HSE predicts that Ti_i in beta-trisilicon tetranitride (charge +1, spin 3/2, about S6 symmetry, nucleus: Si with 4 N at 1.71 to 1.76 Å, 2.82 Å from the atom with the most spin, mean of 6 alike) has a spin density integrated over the atom's Voronoi cell of 0.028 electrons, a p-projected spin magnetization within the atom's PAW sphere of 0.004 electrons and an integrated d spin density inside the atomic PAW sphere of 0.006 electrons.
DD-PBE0 on HSE06 geometries gives Mn on Hf's site in monoclinic HfO2 in P21/c (charge 0, spin 3/2, about C1 symmetry, nucleus: Hf with 7 O at 2.05 to 2.27 Å, 3.29 Å from the atom with the most spin) a spin density integrated over the atom's Voronoi cell of 0.004 electrons.
PBEsol on HSE06 geometries gives O on C's site in 4H-SiC in P63mc (4H polytype, charge +1, spin 1/2, on the hexagonal site of C, about Cs symmetry, nucleus: Si with 4 C at 1.88 to 1.89 Å, 3.09 Å from the atom with the most spin, mean of 2 alike) a spin density integrated over the atom's Voronoi cell of 0.013 electrons.
DD-PBE0 on HSE06 geometries predicts that a vacancy of Si next to interstitial H in diamond cubic Si in Fd-3m (charge -1, spin 1, about C3v symmetry, nucleus: Si with 4 Si at 2.36 to 2.37 Å, 3.98 Å from the atom with the most spin, mean of 6 alike) (remark: the ground state is unsure) has a spin density integrated over the atom's Voronoi cell of 0.032 electrons.
r2SCAN on HSE06 geometries gives a nearest-neighbor v_In–v_P pair in ZB indium monophosphide (charge -1, spin 1/2, about C3v symmetry, nucleus: In with 4 P at 2.55 to 2.58 Å, 4.06 Å from the atom with the most spin, mean of 3 alike) (remark: this charge is never the stable one) a spin density integrated over the atom's Voronoi cell of 0.008 electrons.
HSE gives a nearest-neighbor F_O–N_O pair in monoclinic indium gallium zinc oxide (InGaZnO4) in P2/m (Ga and Zn ordered in rows, charge +1, spin 1/2, on the O site with 2 Ga and 2 Zn at a mean 2.03 Å and the O site with 3 In and 1 Zn at a mean 2.12 Å, about Cs symmetry, nucleus: F with 1 Zn at 2.20 Å and 3 In at 2.29 to 2.30 Å, part of the defect, 2.86 Å from the atom with the most spin) a spin density integrated over the atom's Voronoi cell of 0.007 electrons and a p-projected spin magnetization within the atom's PAW sphere of 0.005 electrons.
PBEsol on HSE06 geometries predicts that a vacancy of Ge in diamond-cubic Ge in Fd-3m (at the measured lattice, charge -3, spin 1/2, about C1 symmetry, nucleus: Ge with 4 Ge at 2.46 to 2.51 Å, 5.68 Å from the atom with the most spin) (remark: probably depends on the cell's size; sensitive to the k-mesh) has a spin density integrated over the atom's Voronoi cell of 0.016 electrons.
PBEsol on HSE06 geometries gives F_O in monoclinic hafnium zirconate (HfZrO4) in Pc (polar orthorhombic phase, Hf and Zr in alternate (001) planes, charge 0, spin 1/2, on the O site with 1 Hf and 2 Zr at a mean 2.11 Å, about C1 symmetry, nucleus: F with 2 Zr at 2.20 to 2.30 Å, 1 Hf at 2.23 Å and 1 O at 2.47 Å, part of the defect, 2.2 Å from the atom with the most spin) a spin density integrated over the atom's Voronoi cell of 0.014 electrons.